Calculations on the reaction O-H* + TiCl4 → O-TiCl3* + HCl at a full inhibitor layer of bis(dimethylamino)dimethylsilane (bound by SiMe2(NMe2)2 + H* → SiC4H12N* + C2H7N; 2.0 per nm²) on amorphous TiO$_{2}$ surface with an OH density of 4.1 nm⁻² (1.46 nm² slab cell, gas phase at 10 Pa) with transition-state theory on r2SCAN+rVV10 (remark: not checked against measurements; from a constrained structure, not a true saddle; one patch of a glass that a learned potential made; the products lie above the transition state; with estimated vibrations) yield an Arrhenius E$_{a}$ of the reaction from the adsorbed state at 250 °C of 0.24 eV, a log₁₀ of the Arrhenius prefactor for the surface reaction starting from the adsorbed state, in s⁻¹, at 250 °C of 11.7, a log10 k$_{fwd}$ (k$_{fwd}$ in s⁻¹, adsorbed reactant) at 250 °C of 9.3 and a log10 of the reactive uptake coefficient at 250 °C of -6.3.

Calculations on gaseous AlH2(NEt2) (name: (diethylamido)dihydridoaluminium) with binary-encounter-Bethe (BEB) theory on Hartree-Fock orbitals with an ωB97M-V threshold (remark: not checked against measurements) yield a σ$_{ion}$ (total, electron impact, 10 eV) of 0.293 Å², a σ$_{ion}$ (total, electron impact, 12 eV) of 0.716 Å², a σ$_{ion}$ (total, electron impact, 15 eV) of 2.24 Å², a σ$_{ion}$ (total, electron impact, 20 eV) of 6.03 Å², a σ$_{ion}$ (total, electron impact, 30 eV) of 11.5 Å² and a σ$_{ion}$ (total, electron impact, 50 eV) of 15.8 Å².

With r2SCAN ΔSCF on r2SCAN+rVV10 geometries, we obtain for a Hf atom (in C6H18HfN3; bonded to 3 N, and to 2 O of the surface) of the adsorbed product of the step O-H* + Hf(NMe2)4 → O-Hf(NMe2)3* + HNMe2 on OH-terminated amorphous HfO$_{2}$ (6.7 OH nm⁻²) (adsorption density 0.84 nm⁻²) (remark: its lab check passed, but had no case like this; one small patch, and a learned potential made the glass; its calibration, in a metal, may not carry over; the product may have lower forms; less sure for a transition metal in a compound) a Hf 4f7/2 core-level binding energy (CLBE, from the surface's pre-adsorption vacuum level, aligned to one measured peak) of 19.99 eV.

Calculations on the reaction Ru(PhEt)(Et-chd) → Ru(PhEt)* + Et-chd* (Ru(PhEt)(Et-chd) = (1-ethyl-1,4-cyclohexadiene)(ethylbenzene)ruthenium) at a full inhibitor layer of acetylacetone (enol) (bound by Hacac → C5H7O2* + ½ H2; 2.5 per nm²), less one molecule per cell, on Ru(0001) (clean surface) (1.57 nm² slab cell, gas phase at 10 Pa) with transition-state theory on rev-vdW-DF2//r2SCAN+rVV10 (remark: not checked against measurements; from a constrained structure, not a true saddle; the inhibitors move aside, over an unknown barrier; with estimated vibrations) yield a log10 k$_{fwd}$ (k$_{fwd}$ in s⁻¹, adsorbed reactant) at 250 °C of -10.2.

With RPBE//rev-vdW-DF2, we obtain for the loss of one H atom from adsorbed SiH$_{2}$F to the Si/Ti-terminated Ti$_{5}$Si$_{3}$(0001) surface, leaving SiHF* and H* (remark: not checked against measurements; the program warned about an electronic state; its magnetic state may differ from rev-vdW-DF2's) a reaction energy with each species adsorbed separately of -0.50 eV.

Calculations on the aqueous Sc(OH)$_{2}$(H$_{2}$O)-OSc(OH)$_{2}$(H$_{2}$O) + H$_{3}$PO$_{4}$ reaction (Sc–O cleavage, Sc$_{2}$O$_{3}$ cluster model) (microsolvated by 3 extra waters, 1 mol/L etchant, metal binds the entering ligand first) with LC-ωPBE-D3(BJ)/SMD//B3LYP-D4 (remark: this method missed its lab check; the metal has fewer neighbors than in many solids, so may react far more easily than its film; the metal may hold too few waters; ωB97M-V's barriers on metals are below measured ones; forms with a further bridge, which can be much lower, were left out) yield an activation free energy at 25 °C (largest rise from the reactants or any earlier minimum) of 53.4 kJ/mol and a log10 of the Eyring rate constant per bond (s⁻¹) at 25 °C and 1 M etchant of 3.4.

With r2SCAN+rVV10, we obtain for Sr substituting for Hf at the 180° domain wall on (010) in ferroelectric orthorhombic (Pca2_1) Hf$_{0.5}$Zr$_{0.5}$O$_{2}$ (tetragonal pattern preserved, polar layers aligned, layered cation ordering alternating along c, charge state -2, defect at (0, 0, 0) in the nonpolar parent cell, one defect per 53 Å² of wall area) (remark: not checked against measurements; uncorrected for its images' field, which can attract the wall) an absolute energy difference between the two domains of 0.000 eV.

With r2SCAN on HSE06 geometries, we obtain for magnesium on a lattice site in c-elemental silicon (q = +1, S = 3/2, approximately T$_{d}$ symmetry) (remark: such values missed their lab check; a mean over unlike nuclei or directions; not corrected for spin contamination; values under 150 MHz may be the supercell's) an electron spin dipole-dipole part of the fine-structure parameter D of 0.00 MHz and a magnitude of the zero-field splitting parameter E (spin-spin contribution only) of 0.00 MHz.

With r2SCAN on HSE06 geometries, we obtain for a manganese atom occupying a silicon lattice site in β-trisilicon tetranitride (charge -2, spin 5/2, about Cs symmetry, nucleus: N with 2 Si at 1.64 Å and 1 Mn at 1.99 Å, 1.99 Å from the atom with the most spin) (remark: in a test radical the isotropic part was over 25% off the all-electron value) an isotropic part of the nitrogen-14 hyperfine tensor of 1.93 MHz and a dipolar hyperfine coupling T of ¹⁴N (A∥ = A$_{iso}$ + 2T) of 0.49 MHz.

Calculations on the surface step CH$_{3}$CHC(C)O* + O* → CH$_{2}$CHC(C)O* + OH* on the (321) face of molybdenum with rev-vdW-DF2 (remark: not checked against measurements) yield a reaction energy with each species adsorbed separately of 0.04 eV.

Calculations on gaseous BCl3(NH3) with PBE0-D3(BJ) yield a molecular dipole moment of 5.99 D, a highest occupied molecular orbital (HOMO) energy of -8.08 eV, a calculated HOMO/LUMO gap, ΔE$_{H}$-L of 7.05 eV, an E$_{ZPE}$ of 128.0 kJ/mol, a S⦵(298 K) of 331 J/(mol K) and a harmonic vibrational frequency of the most intense IR band of 987 1/cm.

With r2SCAN on r2SCAN+rVV10 geometries, we obtain for a freestanding HfO$_{2}$ membrane with ($\bar{1}$11) faces and 6 cation layers, derived from the monoclinic P21/c polymorph (bare, doped with 1 Nb for Hf and 1 N for O per 44 Å² cell, dopants in the outermost cation layer) (remark: the same calculation in r2SCAN+rVV10 missed its lab check) a segregation energy from the film's middle (negative if favorable) of -0.499 eV per Nb.

With ωB97X-D3(BJ), we obtain for gaseous BFBr (name: bromofluoroboron) a B-F internuclear distance of 1.303 Å, a B-Br internuclear distance of 1.909 Å and a θ(Br–B–F) of 123 deg.

With TASK on r2SCAN geometries, we obtain for crystalline Si$_{3}$Ge (P-4m2) with 3.8×10²⁰ cm⁻³ of As impurities at 3.12% Ge-site occupancy (ordered alloy supercell, periodic charge-neutral doping, pristine r2SCAN lattice constants, SOC not included) (remark: the same calculation in HSE06 missed its lab check; the sampled k-points may miss some valleys) a m*$_{opt}$ (undoped host + jellium, same electron concentration) of 0.431 m_0 and an unscreened plasma frequency of the undoped host with the same number of electrons in a jellium background of 1.10 eV.

With r2SCAN with semicore states, we obtain for an O atom (bonded to 1 In and 3 Zn at 1.95 to 2.12 Å) in amorphous In-Ga-Zn oxide (In:Ga:Zn = 2:1:2) (defect-free, quenched sample 4) (remark: such values missed their lab check; a learned potential made the glass) a ¹⁷O quadrupole coupling C_Q (eQV_zz/h) of 4.55 MHz.

With harmonic transition-state theory on r2SCAN+rVV10//rev-vdW-DF2, we obtain for the reaction AlHI$_{2}$(a) → AlHI(a) + I(a) on Al-terminated γ-TiAl(110) (remark: the same calculation in rev-vdW-DF2 missed its lab check on barriers; the slab's lower magnetic state isn't used) a lg(k$_{fwd}$/s⁻¹) at 200 °C of 9.7, a lg(k$_{fwd}$/s⁻¹) at 300 °C of 10.2, a lg(k$_{fwd}$/s⁻¹) at 400 °C of 10.5, a log10 of the reverse rate coefficient in s⁻¹ per surface site at 300 °C, for unit coverages of the reacting species of 12.2 and a common logarithm of the reaction probability per molecule striking the surface from the gas at 300 °C of 0.0.

With r2SCAN+rVV10, we obtain for wz-Al$_{0.67}$Sc$_{0.33}$N with a cation-site B concentration of 16.7% ((0001) film, +3% biaxial strain, one Al$_{24}$Sc$_{16}$B$_{8}$N$_{48}$ SQS) a volume per cation of 22.28 Å^3, an axial ratio of 1.413, an average internal parameter u of 0.4206 and a mean biaxial stress (tension positive) of 5.5 GPa.

With rev-vdW-DF2, we obtain for Ga on Te's site in free-standing monolayer GaTe (remark: such values missed their lab check) an acceptor ionization energy (0/-) of 0.78 eV, an E$_{c}$ − ε(0/-) of 0.67 eV and an absolute (0/-1) transition level (vacuum level = 0) of -4.71 eV.

With HISS, we obtain for a Si dangling bond (backed by two Si and one Ge, a centre of the Pb family) near the interface of SiO$_{2}$ on Si$_{0.75}$Ge$_{0.25}$(001) strained to the silicon lattice (0.9 Å into the Si0.75Ge0.25 from interface 1, total charge 0, reaction: Si-H + H2O → Si-OH + H2) (remark: one path at one site in one model; an end point may not be fully relaxed; the reactants have a lower arrangement; not checked against measurements) an E$_{a}$,fwd of 1.60 eV and a ΔE$_{rxn}$ of -0.37 eV.

Calculations on Al(MeCp) adsorbed on Al/Sc-terminated Al3Sc(111) with RPBE//rev-vdW-DF2 (remark: the same calculation in rev-vdW-DF2 missed its lab check) yield an energy of adsorption (negative = exothermic) of -1.23 eV and a formation energy E$_{f}$ with respect to solid aluminum and gaseous CH$_{4}$ and H$_{2}$ of 6.67 eV.

Calculations on an O atom (bonded to 2 In and 2 Zn; to 2 In and 1 Zn without the defect; 3.82 Å from the defect) at interstitial H (charge -1; as a hydroxyl; nearest metals Zn at 2.5 Å, In at 2.8 Å, In at 2.8 Å, Ga at 3.0 Å and Ga at 3.1 Å) in amorphous mixed oxide of indium, gallium and zinc in the atomic proportions 4:1:1 with r2SCAN meta-GGA (remark: such values missed their lab check; a learned potential made the glass; it may ionize in a larger cell; metals trap two of the electrons, and in HSE06 such forms are almost never as stable as charge +1) yield a ¹⁷O quadrupole coupling C_Q (eQV_zz/h) of 1.67 MHz and an asymmetry parameter of the nuclear quadrupole interaction of 0.81.

Calculations on the gas-phase reaction Zr(NEt2)4 → Zr(NEt2)3 + NEt2 with PBE0-D3(BJ) yield a Zr-N bond distance to the departing ligand in the reactant complex of 2.067 Å, a summed Wiberg-Mayer bond order to the departing ligand of 0.92, a relaxed bond force constant k$_{relaxed}$ for the bond that dissociates of 264 N/m, a net Bader charge on the leaving group in the reactant of -0.61 e and a vertical electronic dissociation energy (unrelaxed fragments) of 398 kJ/mol.

With ωB97M-V//ωB97X-D3(BJ), we obtain for the gas-phase dissociation MoCp(CO)2⁺ → Mo(CO)2⁺ + Cp (remark: not checked against measurements; a ground state's spin is unsure) a reaction energy for dissociation at 0 K of 4.32 eV.

Calculations on randomly placed Ru atoms on Al sites in ruthenium monoaluminide (RuAl) (Pm$\bar{3}$m, No. 221) (Al-site fraction 6%, overall site fraction 2.8/100) with DFT (PBEsol) yield a density of 8.29 g cm⁻³ and a (V − V$_{perfect}$)/V$_{perfect}$ at equal number of lattice sites (uncertainty ≥ 0.5 pp) of 0.4 %.

Calculations on OC(O)CC(O)CF$_{2}$O adsorbed on the Cu(111) surface with optB88-vdW//rev-vdW-DF2 (remark: the same calculation in rev-vdW-DF2 missed its lab check) yield a formation energy w.r.t. H$_{2}$O(g) + CH$_{4}$(g) + HF(g) + H$_{2}$(g) of 8.35 eV.

With DFT (PBEsol), we obtain for a free-standing 1.06 nm diameter [111] nanowire of cobalt monoaluminide (CoAl) (Pm$\bar{3}$m, No. 221) (38 atoms per unit cell, composition Al$_{19}$Co$_{19}$) an average relaxation-induced bond strain with respect to the ideal as-cut geometry of -0.8 % and a maximum internuclear distance across the wire of 9.1 Å.

With r2SCAN+rVV10//rev-vdW-DF2, we obtain for the dissociation of adsorbed SiHN(CH$_{3}$)$_{2}$ into adsorbed N(CH$_{3}$)$_{2}$ and SiH on the Si-terminated (112) surface of tetragonal WSi$_{2}$ (remark: not checked against measurements; the surface itself rearranges) a reaction energy with each species adsorbed separately of -0.01 eV.

With rev-vdW-DF2//r2SCAN+rVV10, we obtain for H2O adsorbed on a full inhibitor layer of ethanol (bound by EtOH + OH* → C2H5O* + H2O; 3.4 per nm²) on amorphous SiO$_{2}$ surface with an OH density of 4.1 nm⁻² (1.45 nm² periodic slab model) (remark: r2SCAN+rVV10 missed its lab check on layers' densities and losses; one patch of a glass that a learned potential made; the slab has a lower form) an energy of molecular adsorption, with negative values meaning bound of -0.55 eV.

Calculations on the zirconium titanium telluride ZrTiTe$_{4}$ (P2/m, No. 10) (relaxed using the r2SCAN functional, b the shortest axis and a the longest) with HSE06 + Boltzmann transport with a constant relaxation time (remark: the same calculation in r2SCAN missed its lab check on Hall coefficients for a constant mean free path; without dispersion, so weakly bound layers or chains may lie too far apart; so anisotropic that a polycrystal's value can lie far from the mean) yield an orientationally averaged weak-field ordinary Hall coefficient at 295 K of 6.86 ×10⁻¹⁰ m³/C.

With ωB97M-V//ωB97X-D3(BJ), we obtain for the gas-phase dissociation ZnCl(NMe2)⁻ → ZnCl + NMe2⁻ (remark: not checked against measurements) a reaction energy for dissociation at 0 K of 2.93 eV.

Calculations on a shorted capacitor of wurtzite AlN (0001) between Ta(111) electrodes (8 cation planes thick, bcc Ta strained to fit the film, abrupt single-domain model) with LDA on r2SCAN+rVV10 geometries (remark: the same calculation in HSE06 missed its lab check; an electrode reconstructed) yield an electron SBH at the interface on the tail side of the polarization vector of 2.20 eV, a Φ$_{n}$ (P pointing toward the interface) of 2.23 eV, a hole barrier Φ$_{h}$ at the interface with negative bound polarization charge of 2.13 eV and a φ$_{Bp}$ at the interface where P points from the film into the electrode of 2.09 eV.

Calculations on the gas-phase dissociative electron attachment e⁻ + Rh(hfac)(CO)2 → Rh(CO)2⁻ + hfac (hfac: hexafluoroacetylacetonato) with B2GP-PLYP-D3(BJ)//ωB97X-D3(BJ) (remark: not checked against measurements) yield a thermochemical reaction threshold ΔE(0 K) of 2.10 eV.